Simulation summary

Calculations on NaNbWO₆ in No. 113 with r²SCAN yield a hole effective mass (harmonic mean over directions) of 3.369 m0 and a median energy of optical transitions of 6.069 eV. Calculations on MnFe₂In₃ in No. 123 with PBEsol (remark: not the ground state) yield an E_f of 0.28 eV per atom.